We ran TASK on ordered Hg0.25Zn0.75S (P3m1) (-1% isotropic strain within the (0001) plane) and found that its electron effective mass is 0.24 electron masses.